Computed values

When ZnCdHgO3 (C2/m, No. 12) is calculated with BEEF-vdW (remark: doubtful: the cell and its end members may not have kept one structure), the excess enthalpy over a mechanical mixture of R-3m Cd2HgO3 and R-3m Zn2HgO3 is 28.14 meV/atom.